Simulation summary

1. Pb3Sn2S3Se2 (I4mm): GAM mean electron mass 0.56 electron masses
2. In2SnBr2I2 (C2/m): PBEsol mean electron mass 0.44 electron masses
3. CsPbIBr2 (Cmc21): BEEF-vdW mean electron mass 0.55 electron masses
4. ordered Ga0.4Al0.6P0.2Sb0.8 (C2, #5): r2SCAN mean electron mass 0.18 electron masses
5. AgAsLi2SSe3 (Cm, #8): MVS mean electron mass 0.51 electron masses
6. TlTaF6 (Fm-3m): r2SCAN mean electron mass 3.61 electron masses
7. HfIn2O7Si (Cm, #8): PBEsol mean electron mass 0.41 electron masses
8. Lu2ZrTiO7 (Imma): PBEsol mean electron mass 0.71 electron masses